Computed values

With r2SCAN, we obtain for Sr4In3Ge in Pmm2 a current spin polarization (I_maj − I_min)/(I_maj + I_min) of 0.00 %, a lowest Drude plasma frequency in any crystal direction of 0.48 eV, a maximum plasma frequency over all directions of 1.93 eV, a ρλ product of 89.2 10⁻¹⁶ Ω m², a ρλ along the best axis of 50.1 10⁻¹⁶ Ω m² and a (ρλ)_max (worst axis) of 421.0 10⁻¹⁶ Ω m².
Calculations on D022 hafnium trialuminide with r2SCAN yield a current spin polarization (I_maj − I_min)/(I_maj + I_min) of 0.00 %, a lowest Drude plasma frequency in any crystal direction of 4.76 eV, a maximum plasma frequency over all directions of 5.17 eV, a ρλ product of 15.2 10⁻¹⁶ Ω m², a ρλ along the best axis of 14.8 10⁻¹⁶ Ω m² and a (ρλ)_max (worst axis) of 16.0 10⁻¹⁶ Ω m².
Calculations on AcPt2Zn4 in P42/mnm with r2SCAN yield a current spin polarization (I_maj − I_min)/(I_maj + I_min) of 0.00 %, a lowest Drude plasma frequency in any crystal direction of 4.42 eV, a maximum plasma frequency over all directions of 5.17 eV, a ρλ product of 15.1 10⁻¹⁶ Ω m², a ρλ along the best axis of 12.3 10⁻¹⁶ Ω m² and a (ρλ)_max (worst axis) of 17.0 10⁻¹⁶ Ω m².
With r2SCAN, we obtain for NiZr2Si in P21/m, monoclinic a current spin polarization (I_maj − I_min)/(I_maj + I_min) of 0.00 %, a lowest Drude plasma frequency in any crystal direction of 2.55 eV, a maximum plasma frequency over all directions of 3.91 eV, a ρλ product of 15.2 10⁻¹⁶ Ω m², a ρλ along the best axis of 10.9 10⁻¹⁶ Ω m² and a (ρλ)_max (worst axis) of 23.6 10⁻¹⁶ Ω m².